DFT results

| Crystal | Symmetry | Case | Functional | Frequency of the lowest Γ-point optical mode (negative values denote imaginary frequencies) [cm⁻¹] |
|---|---|---|---|---|
| BaTiMnP₂O | Pmmm, no. 47 | - | PBEsol | -149.1 |
| 4H-Ge | - | -2.4% [112̄0] uniaxial strain, lateral dimensions fixed | Tersoff (force field) | 75.93 |
| AgCu₂Sn | I4̄m2, no. 119 | - | PET-OMat-S (machine-learned potential) | 80.12 |
| CsK₂CeCl₆ | R3, no. 146 | - | MACE-MPA-0 (machine-learned potential) | 33.75 |